[MACE-MPA-0 (machine-learned potential)] rhombohedral elemental antimony in R-3m, Co_{Sb} defect, 1 in 32: substitution energy = 1.37 eV